Heusler Rh$_2$MnGe(221) slab; r2SCAN; work function: 4.25 eV
orthorhombic Hf$_3$InN (Cmcm); r2SCAN; formation energy: -0.96 eV/atom
triclinic Al$_2$MoO$_5$ (P$\bar{1}$); r2SCAN; volume: 10.6 Å³/atom
monoclinic PdTe$_4$ (P2$_1$/c); r²SCAN+rVV10; net magnetic moment: 0.00 μB/atom
cubic LiMnNiGe(210) slab (F$\bar{4}$3m); r2SCAN; work function: 3.59 eV
cubic Na$_3$Cd$_4$SbS$_8$(321) slab (P$\bar{4}$3m); r²SCAN+rVV10 (remark: perhaps lowered by a distortion); surface energy: 0.20 J/m2
monoclinic FeGeVO$_5$ (C2/c); r²SCAN+U; bulk modulus: 149 GPa
rhombohedral LiMnCrS$_3$ (R3c); a test of r²SCAN's magnetic order (no splitting calculated); mean altermagnetic splitting in HSE06: 0.000 eV
rhombohedral Co$_3$Ni$_4$Cu (R$\bar{3}$m); r2SCAN; theoretical band gap: 0.00 eV
trigonal SrCa$_2$O$_3$ (P$\bar{3}$m1); HSE06; theoretical band gap: 5.00 eV
hexagonal InW$_3$O$_9$ (P6mm), no spin; r2SCAN; formation energy: -2.16 eV/atom
SiAsS (P-1); HSE06; theoretical least direct gap: 2.53 eV
orthorhombic Cr$_2$Mn$_2$Ir$_3$Pt (Pmm2); r2SCAN; net magnetic moment: 0.00 μB/atom
tetragonal Ti$_4$Mn$_4$Al (I4mm); r2SCAN; largest atomic moment: 3.11 μB; magnetisation: 0.00 T; size of the spin polarisation at Fermi level: 0.00 %; lead of parallel spins over the best other order: -8 meV per magnetic atom
trigonal V$_6$Sn$_2$C(11$\bar{2}$0) slab (P$\bar{3}$m1); PBEsol; work function: 4.12 eV
Ru2P (Fm-3m); r2SCAN; net magnetic moment: 0.00 μB/atom
monoclinic lithium monophosphide (P2$_1$/c); DD-RSH-CAM; theoretical band gap: 1.54 eV
tetragonal Fe$_2$IrGa (P4/mmm); r2SCAN; volume: 13.2 Å³/atom
monoclinic GaTiAsO$_6$ (P2$_1$/c); r²SCAN+rVV10; density: 5.47 g/cm³; energy above competing phases: 5 meV/atom; cohesive energy: 5.38 eV/atom
CaZnUO5 (C2/c); r2SCAN; formation energy: -2.91 eV/atom
4H-aluminum nitride; r2SCAN; bulk modulus: 211 GPa; vs experimental value: AlN (wurtzite, P63mc): bulk modulus = 220 GPa
Ti2TaVN6 (I4/m); the learned potential PET-OMATPES, at its own relaxed structure and not DFT's; volume in a learned potential, at its own relaxed structure: 10.95 Å³ per atom; formation energy in a learned potential, at its own relaxed structures: -1.219 eV per atom; energy above rivals in a learned potential, at its own relaxed structures: 162 meV per atom
cubic Pd$_4$H$_3$ (Pm$\bar{3}$m); r2SCAN; bulk modulus: 184 GPa
trigonal CsCuGaAt$_5$ (P3); HSE06; theoretical band gap: 1.68 eV